HSE12s predicts that TaOs2In (space group Fm-3m) (remark: without LO-TO splitting) has a highest phonon wavenumber at q = 0 (without LO–TO splitting) of 204 1/cm. BEEF-vdW predicts that HfGe3S2Se6 (space group Pm) has a formation energy of -0.41 eV atom⁻¹.